DFT results

When an O atom (neighbours Ga at 1.94 Å (which has 3 O), Zn at 1.94 Å (5 O), In at 2.18 Å (6 O), In at 2.20 Å (6 O); 3.75 Å from the defect) at an O vacancy holding one H (charge -1; as H on metal; the missing O was bonded to 1 In, 2 Ga and 1 Zn; nearest metals Ga at 2.0 Å, Zn at 2.0 Å, Ga at 2.2 Å, In at 2.4 Å and Zn at 3.3 Å) in InGaZnO4 in the amorphous state is calculated with HSE06 ΔSCF on r2SCAN geometries (remark: not checked against measurements; a learned potential made the glass; it may ionize in a larger cell; metals trap two of the electrons, and in HSE06 such forms are almost never as stable as charge +1; without the cell's charged background, about 0.2 eV higher per unit of positive charge), the O 1s BE shift vs. mean O BE of the defect-free film is -0.40 eV.